- a-InGaZnO4 (cooling rate 270 K/ps), H atom (neighbours Ga at 1.59 Å (which has 4 O), Ga at 1.74 Å (3 O); nearest O at 2.39 and 2.49 Å) at an O vacancy holding one H (charge 0; as H on metal; the missing O was bonded to 1 In and 2 Ga; nearest metals Ga at 1.7 Å, Ga at 1.7 Å, Zn at 2.9 Å, In at 3.4 Å and Zn at 3.5 Å): LAK on r²SCAN geometries (remark: not checked against measurements; a learned potential made the glass; this form is never the stable one in HSE06) ¹H isotropic hyperfine coupling constant 2.4 MHz, ¹H HFCC (smallest-magnitude principal component) 1.4 MHz, principal hyperfine parameter A_ii of ¹H (second largest in magnitude) 1.8 MHz, ¹H HFCC (largest-magnitude principal component) 4.0 MHz